Computed values

Within HSE06 hybrid DFT, the (11-20) surface of Ta2Nb2CN (space group P3m1) (7.8 Å film) is found to have a work function Φ of 3.38 eV.